According to DFT (r2SCAN), Sc3Pt4Zn4 (space group Immm) has a heat of formation of -0.86 eV per atom. According to DFT (r2SCAN), Sr4N2S (space group Cmcm, orthorhombic) has a heat of formation of -1.16 eV per atom.